ErTaOs2 in P4/mmm, (001) surface | RPBE | final-state energy E_FS for N2 dissociation (adjacent fragments, RPBE): -1.23 eV